First-principles data

When Ag₂Te₂S in C2/m is calculated with r2SCAN meta-GGA, the mean atomic volume is 27.4 Å3/atom.